Computed values

| formula | case | functional | remark | reaction energy E_rxn, non-interacting separate adsorbates [eV] |
|---|---|---|---|---|
| the reaction NH3* → NH2* + H* on Mo(110) precovered with 10.7 F per nm² | 1.12 nm² cell | r2SCAN+rVV10//rev-vdW-DF2 | not checked against measurements; the layer has a lower arrangement that the search missed | -0.53 |